TiNb6Se13 (P63/m)
functional: r²SCAN+rVV10
remark: the magnetic order is undecided
magnetic moment: 0.00 μB/atom

O14P2Sb3Sc (R-3m)
functional: r²SCAN+rVV10
bulk elastic modulus: 142 GPa

In4SbAsP2 (I-42m)
functional: r²SCAN+rVV10
ΔE_f: -0.29 eV atom⁻¹

molybdenum germanide Mo5Ge3 (I4/mcm), (211) surface
functional: DFT-r2SCAN
E_surf: 1.92 J m⁻²

palladium gallium fluoride PdGaF7 (Cmcm)
functional: r²SCAN+rVV10
bulk elastic modulus: 40 GPa

2H-molybdenum ditelluride (P63/mmc), Vac_Te^{0} center, under tellurium-rich conditions
functional: DFT-r2SCAN
defect formation energy: 2.70 eV

potassium tantalum tungsten sulfide KTaW6S14 (P-6)
functional: r²SCAN+rVV10
shear modulus of elasticity: 24 GPa
Young's modulus (Y): 59 GPa

Rh5Cd2B2As (P4/mbm)
functional: DFT (LDA)
shear modulus of elasticity: 69 GPa
Young's modulus (Y): 188 GPa

Ag2HgI2S (Cmc21)
functional: an optimally tuned hybrid (PBE-based, with a spin-orbit correction)
calculated optimally tuned hybrid-functional separation between the lowest direct gap and the fundamental gap: 0.02 eV

half-Heusler IrMnSn
functional: DFT-r2SCAN
max. atomic moment: 3.90 μB
magnetic polarization J: 0.00 T
magnitude of the spin polarization at the Fermi level: 0.00 %
FM stabilisation energy against the most favourable competing order: -175 meV per magnetic atom

Na3MnO4 (Pmn21), (120) surface
functional: DFT-r2SCAN
E_surf: 0.44 J m⁻²

Cd2Na3O6Sb (C2/m)
functional: DFT-r2SCAN
ρ: 5.64 g cm⁻³
energy above the convex hull of competing phases: -34 meV atom⁻¹
cohesive energy per atom: 3.75 eV atom⁻¹

magnesium fluoride (Pnma)
functional: r²SCAN+rVV10
magnetic moment: 0.00 μB/atom

Sc2TiO5 (Cmc21), elements: metals
functional: DFT-HSE06
ΔE for the lowest-energy site swap of two unlike atoms: -0.31 eV

HfO12Ra4TaZr2 (P4/mmm)
functional: DFT-r2SCAN
bulk elastic modulus: 168 GPa

lithium zinc gallium arsenide LiZnGa3As4 (P-42m)
functional: r²SCAN, without spin-orbit coupling, at 300 K
m*_DOS,e: 0.06 mₑ
hole DOS mass: 0.54 mₑ

Cu7N16Ta7TcZn (C2/m)
functional: DFT-r2SCAN
ΔE_f: -0.61 eV atom⁻¹

LiPb3SiSe4Br3 (P63)
functional: DFT-r2SCAN
electronic dielectric permittivity ε_el (r2SCAN meta-GGA): 6.16

half-Heusler RhSbTi (F-43m)
functional: DFT-HSE06
calculated E_g: 1.48 eV

cesium calcium hydride Cs3CaH5 (Immm)
functional: r²SCAN+rVV10
magnetic moment: 0.00 μB/atom

beryllium aluminate (R-3)
functional: DFT-r2SCAN
ρ: 2.93 g cm⁻³
energy above the convex hull of competing phases: 47 meV atom⁻¹
cohesive energy per atom: 6.37 eV atom⁻¹
experimental value: BeAl2O4 (Pnma): density = 3.7 g/cm³

N3Sc4Si (P63/mmc)
functional: DFT-r2SCAN
shear modulus of elasticity: 124 GPa
Young's modulus (Y): 298 GPa

ScRu2Sb (Fm-3m)
functional: r²SCAN+rVV10
calculated E_g: 0.00 eV

Ga5IrSi3O15 (P21/m)
functional: DFT-HSE06
calculated smallest valence-to-conduction band separation at the same k-point: 2.97 eV
calculated fundamental gap including spin–orbit effects: 2.72 eV
ρ: 5.21 g cm⁻³
energy above the convex hull of competing phases: 52 meV atom⁻¹

Ta5Ni13Pd2 intermetallic (I4/m), element: Pd
functional: DFT-r2SCAN
surface energy γ of the lowest-energy face in its most stable termination: 2.07 J m⁻²
work function of the most stable termination of the lowest-energy surface: 4.39 eV
palladium share of the lowest-energy facet viewed down the surface normal: 97 %

lithium magnesium indium sulfide LiMg4InS6 (C2/m)
functional: DFT-HSE06
cell volume per atom: 17.9 Å³ per atom

Mo3Ge2Si4 (I4/mmm), interstitial H
functional: DFT-r2SCAN
ΔM_tot of the cell on adding one H atom: 0.00 μB

F2O4SbTa (C2)
functional: DFT-r2SCAN
remark: with most of the surface rearranged
equilibrium crystal shape (ECS) flatness: 1.54
area-weighted mean surface energy from the Wulff construction: 1.03 J m⁻²

thulium aluminum oxide Tm3AlO6 (R-3), (21-31) surface
functional: DFT-r2SCAN
E_surf: 1.45 J m⁻²

cubic aluminum arsenide
functional: DFT-r2SCAN
ρ: 3.70 g cm⁻³
energy above the convex hull of competing phases: -626 meV atom⁻¹
cohesive energy per atom: 3.86 eV atom⁻¹
experimental value: density = 3.76 g/cm³ (cubic, 300 K), cohesive energy = 178.1 kcal/mol (atomization energy per formula unit)

Ba2SrBeO4 (P21/c), (001) surface
functional: r²SCAN+rVV10
remark: about 1.4 eV more on a face of like energy
semilocal IP: 2.18 eV
electron affinity at the semilocal level: -1.12 eV

Li4CoNi2CuSn4 (P21/m)
functional: DFT-r2SCAN
ρ: 6.56 g cm⁻³
energy above the convex hull of competing phases: 86 meV atom⁻¹
cohesive energy per atom: 3.31 eV atom⁻¹
density of states at the Fermi energy: 0.32 per eV per atom